Calculated properties

| crystal | symmetry | functional | gap slope with pressure [meV/GPa] | computed gap slope with log volume [eV] | computed least direct gap slope with log volume [eV] | hydrostatic bulk modulus [GPa] |
|---|---|---|---|---|---|---|
| Sr5OS4 | I4 | r2SCAN+rVV10 | -45.6 | 2.49 | 2.40 | 54.5 |